First-principles data

1. O vacancy with added H near the interface of amorphous SiO2 on monolayer MoS2, 1.8 Å into the amorphous SiO2 from interface 1: HISS (remark: one site in one model; shallow levels aren't counted; includes a wider rearrangement of the stack) energetically favored charge state with EF at the top of the valence band of monolayer MoS2 1 e, thermodynamically stable charge state q at EF = Ec of monolayer MoS2 0.00 e
2. S vacancy with added N near the interface of amorphous HfO2 on monolayer MoS2, 1.5 Å into the monolayer MoS2 from interface 1: HSE06+D3(BJ) (remark: one site in one model; shallow levels aren't counted) energetically favored charge state with EF at the top of the valence band of monolayer MoS2 1 e, thermodynamically stable charge state q at EF = Ec of monolayer MoS2 -1 e